SrGaSiH (space group P-3m1) / DFT-r2SCAN / theoretical density: 4.11 g/cm³ / energy relative to the most stable decomposition products: 9 meV/atom / cohesive energy E$_{c}$: 3.41 eV atom⁻¹
SnGe5As4 (space group C2/m) / DFT-r2SCAN / theoretical density: 4.59 g/cm³ / cohesive energy E$_{c}$: 3.40 eV atom⁻¹
KTlF$_{4}$ (space group I4$_{1}$/amd) / optB86b-vdW / theoretical density: 5.83 g/cm³ / energy relative to the most stable decomposition products: 58 meV/atom [observed: KTlF4 (P31): density = 5.65 g/cm³ (measured density)]
V3Fe2Ge3B (space group P63/mcm) / DFT-PBEsol / theoretical density: 7.69 g/cm³ / density of states at the Fermi level: 1.01 per eV per atom
Li2BeH4 (space group I-42d) / DFT-r2SCAN / theoretical density: 0.74 g/cm³ / energy relative to the most stable decomposition products: 20 meV/atom / cohesive energy E$_{c}$: 2.67 eV atom⁻¹
Mg$_{4}$NiSiH$_{4}$ (space group Pmm2) / DFT-r2SCAN / theoretical density: 2.45 g/cm³ / energy relative to the most stable decomposition products: 42 meV/atom / cohesive energy E$_{c}$: 2.80 eV atom⁻¹
NaAlF$_{4}$ (space group Cmcm) / DFT-r2SCAN / theoretical density: 2.95 g/cm³ / energy relative to the most stable decomposition products: 2 meV/atom / cohesive energy E$_{c}$: 4.98 eV atom⁻¹
LiZnTlSb$_{2}$ (space group Fmm2) / DFT-r2SCAN / theoretical density: 6.47 g/cm³ / energy relative to the most stable decomposition products: 148 meV/atom / cohesive energy E$_{c}$: 2.18 eV atom⁻¹ / density of states at the Fermi level: 0.16 per eV per atom
Na$_{2}$MnTeO$_{6}$ (space group P2$_{1}$/c) / DFT-PBE / theoretical density: 4.99 g/cm³ / energy relative to the most stable decomposition products: 154 meV/atom / cohesive energy E$_{c}$: 4.11 eV atom⁻¹
BiCdO2I (space group I4mm) / r2SCAN+rVV10 / theoretical density: 7.83 g/cm³ / energy relative to the most stable decomposition products: 24 meV/atom / cohesive energy E$_{c}$: 3.37 eV atom⁻¹
Pt$_{5}$Sn (space group P-3m1) / DFT-PBE / theoretical density: 18.49 g/cm³ / cohesive energy E$_{c}$: 5.36 eV atom⁻¹ / density of states at the Fermi level: 1.09 per eV per atom
BaIrP (space group P2$_{1}$3) / DFT-PBE / theoretical density: 8.61 g/cm³ / energy relative to the most stable decomposition products: -158 meV/atom / cohesive energy E$_{c}$: 5.18 eV atom⁻¹ / density of states at the Fermi level: 0.31 per eV per atom
MgAs4 (space group P21/c) / r2SCAN+rVV10 / theoretical density: 4.66 g/cm³ / energy relative to the most stable decomposition products: -39 meV/atom / cohesive energy E$_{c}$: 3.11 eV atom⁻¹ [observed: MgAs4 (P41212): density = 4.62 g/cm³]
MnCoSb (space group R-3m) / DFT-r2SCAN / theoretical density: 7.93 g/cm³ / cohesive energy E$_{c}$: 3.66 eV atom⁻¹ / density of states at the Fermi level: 0.451 per eV per atom
RbBrCl$_{2}$ (space group Cccm) / DFT-r2SCAN / theoretical density: 2.66 g/cm³ / energy relative to the most stable decomposition products: 68 meV/atom / cohesive energy E$_{c}$: 2.32 eV atom⁻¹
tetragonal Heusler Rh$_{2}$MnSb / DFT-r2SCAN / theoretical density: 10.38 g/cm³ / cohesive energy E$_{c}$: 4.66 eV atom⁻¹ / density of states at the Fermi level: 0.32 per eV per atom